We ran r2SCAN on CaAg2Ga5 (space group #71) and found that its imaginary dielectric function ε2 (interband only) at 0.5 eV is 70, its imaginary dielectric function ε2 (interband only) at 0.75 eV is 41, its imaginary dielectric function ε2 (interband only) at 1 eV is 50, its imaginary dielectric function ε2 (interband only) at 1.25 eV is 52, its imaginary dielectric function ε2 (interband only) at 1.5 eV is 45 and its imaginary dielectric function ε2 (interband only) at 2 eV is 31.